Calculated properties

| Crystal | Space group | Method | Result |
|---|---|---|---|
| Li2CeF6 | P-31m | DFT-r2SCAN | ab-plane hole mass 3.9 m₀; hole effective mass along c 4.7 m₀ |
| Ba2US6 | P42/nmc | r²SCAN+rVV10 | ab-plane hole mass 1.9 m₀ |